When trigonal Ca7Ba2(10-10) surface (P-31m) (d_slab = 11.9 Å) is calculated with LDA, the electron work function is 2.66 eV.
When tetragonal CuTiHf(110) surface (P4/nmm) (d_slab = 10.8 Å) is calculated with MS0, the electron work function is 3.88 eV.
When monoclinic Bi2Ir(001) surface (C2/m) (d_slab = 5.8 Å) is calculated with vdW-DF-C09 (remark: doubtful: the cells may differ in a second way, such as a distortion that only some of them made, so their differences needn't come from the stated change), the electron work function is 4.11 eV.
We ran r2SCAN+rVV10 on monoclinic Zr8N2O(010) surface (C2/m) (d_slab = 7.6 Å) and found that its electron work function is 3.05 eV.